a-SiO2 with an OH site density of 4.1 sites/nm², reaction O-H* + Ti(NMe2)4 → O-Ti(NMe2)3* + HNMe2 (Ti(NMe2)4 = tetrakis(dimethylamido)titanium), cell footprint 1.45 nm² / HSE06-D3(BJ)//r²SCAN+rVV10 (remark: not checked against measurements; one patch of a glass that a learned potential made; the slab has a lower form) / reaction energy (from the separated reactants to the adsorbed products) -1.40 eV / reaction energy (from the separated reactants to the separated products) -1.42 eV / desorption energy of the gaseous product -0.02 eV
Mo(PF)F(ads) → Mo(PF)(ads) + F(ads) on the Mo(110) surface / RPBE//rev-vdW-DF2 (remark: this method puts whole depositions too far uphill) / reaction energy (each species adsorbed separately) 0.38 eV
CH3N(CH2)CH2CHN(C)CH3* → CH3N(C)CHCH2N(CH2)CH2* + H* on Al/Co-terminated CoAl(110) / RPBE//rev-vdW-DF2 (remark: not checked against measurements) / reaction energy (each species adsorbed separately) -0.01 eV
reaction Mo(cyclo[CCHCHCHCHCH])* → Mo* + cyclo[CCHCHCHCHCH]* on Si-terminated hexagonal MoSi2(10-11) / rev-vdW-DF2 (remark: this method puts whole depositions too far uphill) / reaction energy (each species adsorbed separately) 1.39 eV
clean TiN(100) surface, reaction GaMe3 → C3H8Ga* + H* (by C-H scission, with the H going to the surface's N; GaMe3 = trimethylgallium), cell footprint 1.16 nm² / rev-vdW-DF2//r²SCAN+rVV10 (remark: not checked against measurements) / reaction energy (from the separated reactants to the adsorbed products) 0.07 eV
Br-covered Ir(111) (1.0 Br atoms per nm² on the terrace), etch step *IrBr2 + *Br → IrBr3(g) (the Ir is an adatom, and takes Br from the terrace), simulation cell with a 1.02 nm² cross-section parallel to the surface / RPBE//r²SCAN+rVV10 (remark: not checked against measurements; the open-shell product is less sure) / reaction energy (to the separated products) 2.81 eV / desorption energy of the gaseous product (from its lowest adsorbed form found) 2.85 eV
CH3C(C)CHC(CH3)CH2O(ads) → CH3C(C)CHC(CH3)CHO(ads) + H(ads) on the Ru(0001) surface / rev-vdW-DF2 (remark: not checked against measurements) / reaction energy (each species adsorbed separately) -0.35 eV
CH3N(CH2)NH2(ads) → CH3N(CH)NH2(ads) + H(ads) on the Rh(111) surface / r²SCAN+rVV10//rev-vdW-DF2 (remark: not checked against measurements; the slab's lower magnetic state isn't used) / reaction energy (each species adsorbed separately) -0.11 eV
Ge monolayer on Si(001)-(2×1), bare except at the reaction site, reaction SiHCl* → SiH* + Cl* (decomposition of an adsorbed fragment; the group's Cl moves to a surface Ge atom that is three or more bonds from its site) bridging neighbouring atoms of two dimers in one row (Ge and Ge), cell cross-section 2.36 nm² parallel to the surface / r²SCAN+rVV10 (remark: not checked against measurements; a state with two lone dangling bonds may have a lower, spin-polarized form; the initial surface has a lower form) / reaction energy 0.14 eV
surface reaction WO2Cl2(ads) + Al(ads) → WO2Cl(ads) + AlCl(ads) on W(110) / rev-vdW-DF2 (remark: this method puts whole depositions too far uphill; a pose with a barely broken bond is lower) / reaction energy (each species adsorbed separately) -0.51 eV
otherwise H-terminated Si(001)-(2×1) with rebonded SB steps, reaction SiHCl3(g) → SiHCl2* + Cl* (dissociative adsorption) at the two atoms of the upper terrace's last dimer (bare Si and bare Si), cell cross-section 4.73 nm² parallel to the surface / HSE06-D3(BJ)//r²SCAN+rVV10 with a ωB97M-V cluster correction (remark: not checked against measurements; a bare dimer is flat rather than buckled in some state) / reaction energy (from the separated reactants to the product) -2.49 eV
reaction Al(dmap)(CH3)* → Al(dmap)* + CH3* on Al/Ni-terminated NiAl(110), dmap: 1-dimethylamino-2-propoxide / optB88-vdW//rev-vdW-DF2 (remark: this method puts whole depositions too far uphill) / reaction energy (each species adsorbed separately) 0.97 eV
the reaction Al(N(CH3)3)* → Al* + N(CH3)3* on Cu(111) / optB88-vdW//rev-vdW-DF2 (remark: this method puts whole depositions too far uphill) / reaction energy (each species adsorbed separately) 0.35 eV
MoNCl3* + H* → MoNCl2* + HCl* on the Mo/N-terminated β-Mo2N(001) surface / rev-vdW-DF2 (remark: this method puts whole depositions too far uphill) / reaction energy (each species adsorbed separately) 2.15 eV
dissociation step *SiH3SiH2 → *SiH3 + *SiH2 on the (100) facet of CoSi terminated by both Co and Si / rev-vdW-DF2 (remark: not checked against measurements) / reaction energy (each species adsorbed separately) 0.28 eV
dissociation of adsorbed SiH2F into SiH2* and F* on Si-terminated CoSi2(111) / RPBE//rev-vdW-DF2 (remark: not checked against measurements) / reaction energy (each species adsorbed separately) 0.15 eV